DFT results

We ran DFT-PBEsol on V2CN (P3m1) and found that its bulk modulus B is 332 GPa.
When Ru2NiPtO8 (Immm, no. 71) is calculated with PET-OMat-S (machine-learned potential), the bulk modulus B is 204 GPa.